DFT results

cubic BaS(100) with a cubic LaSb(100) overlayer, lattice match 2 by r2SCAN+rVV10 → shortest film–substrate distance 3.00 angstrom, interface dipole (ID) 0.810 eV
trigonal Nd2O2S(0001)/cubic Rb2SnCl6(111) heterostructure by r2SCAN+rVV10 with HSE06 band edges (remark: 4f levels left out) → hole barrier from Nd2O2S into Rb2SnCl6 2.72 eV, electron barrier from Rb2SnCl6 into Nd2O2S 2.84 eV